- Li3AgZn (space group P21/m): DFT (r2SCAN) net magnetic moment μ 0.00 μ_B/atom
- LiMn2Ni9 (space group P4/mmm): DFT (r2SCAN) net magnetic moment μ 1.04 μ_B/atom
- ZrS2 (space group P-3m1): HSE06+D3 net magnetic moment μ 0.00 μ_B/atom
- Y8Sc23CrO48 (space group P2): DFT (r2SCAN) (remark: the magnetic order is undecided) net magnetic moment μ 0.04 μ_B/atom
- tetragonal BaGdCuO2(BO3) (space group P4bm): DFT (r2SCAN) (remark: the magnetic order is undecided) net magnetic moment μ 0.00 μ_B/atom
- PdTlAs (space group C2/m): DFT (r2SCAN) net magnetic moment μ 0.00 μ_B/atom
- rhombohedral SrMgFe2Ti2(PO4)6 (space group R3): r2SCAN+U net magnetic moment μ 0.00 μ_B/atom
- orthorhombic Ag8TiS6 (space group Pna2_1): r2SCAN+rVV10 net magnetic moment μ 0.00 μ_B/atom
- rhombohedral CaLa2SnO6 (space group R-3): DFT (r2SCAN) net magnetic moment μ 0.00 μ_B/atom
- triclinic AuSc7Mo12O48 (space group P1): DFT (r2SCAN) (remark: the magnetic order is undecided) net magnetic moment μ 0.03 μ_B/atom
- trigonal GeSb4Se4 (space group P-3m1): r2SCAN+rVV10 net magnetic moment μ 0.00 μ_B/atom
- monoclinic Au2Ga2Te3Se (space group C2): r2SCAN+rVV10 net magnetic moment μ 0.00 μ_B/atom
- Mg2ZnS3 (space group Cmc21): hybrid DFT (HSE06) net magnetic moment μ 0.00 μ_B/atom
- cubic La4ZnTe3 (space group Pm-3m): r2SCAN+rVV10 net magnetic moment μ 0.00 μ_B/atom
- Ta3B2 (space group P4/mbm): DFT (r2SCAN) net magnetic moment μ 0.00 μ_B/atom
- hexagonal ScNb2B6 (space group P6/mmm): r2SCAN+rVV10 net magnetic moment μ 0.00 μ_B/atom
- hexagonal NaMo3S3 (space group P6_3/m): DFT (r2SCAN) net magnetic moment μ 0.00 μ_B/atom
- triclinic Sr15In16SnO40 (space group P1): r2SCANh net magnetic moment μ 0.00 μ_B/atom
- L12 ScIr3 (space group Pm-3m): DFT (r2SCAN) net magnetic moment μ 0.00 μ_B/atom
- hexagonal Fe6Si2B (space group P-62m): DFT (PBEsol) net magnetic moment μ 1.32 μ_B/atom
- cubic La8YCu7O24 (space group Pm-3m): r2SCAN+U net magnetic moment μ 0.04 μ_B/atom
- orthorhombic rubidium barium phosphate (RbBaPO4) (space group Pnma): DFT (r2SCAN) net magnetic moment μ 0.00 μ_B/atom
- hexagonal TiMoN2 (space group P-6m2): hybrid DFT (HSE06) (remark: the magnetic order is undecided) net magnetic moment μ 0.08 μ_B/atom
- orthorhombic Th3SiBi2 (space group Fddd): r2SCAN+rVV10 net magnetic moment μ 0.00 μ_B/atom
- TaMo2Be2 (space group P4/mbm): DFT (r2SCAN) net magnetic moment μ 0.00 μ_B/atom
- Y3BiTe2 (space group C2/m): DFT (r2SCAN) net magnetic moment μ 0.00 μ_B/atom
- monoclinic CuTa3O8 (space group P2_1/c): DFT (r2SCAN) net magnetic moment μ 0.00 μ_B/atom
- trigonal NaLaNi (space group P-3m1): DFT (r2SCAN) net magnetic moment μ 0.00 μ_B/atom
- tetragonal Rb2SnTe5 (space group I4/mcm): r2SCAN+rVV10 net magnetic moment μ 0.00 μ_B/atom
- Ag2H3C6O4SCl (space group P21/c): r2SCAN+rVV10 net magnetic moment μ 0.00 μ_B/atom
- orthorhombic GeRu3O8 (space group Immm): DFT (PBEsol) net magnetic moment μ 0.00 μ_B/atom
- rhombohedral Ni8InSn8O3(BO3)15 (space group R3): r2SCAN+U (remark: the magnetic order is undecided) net magnetic moment μ 0.00 μ_B/atom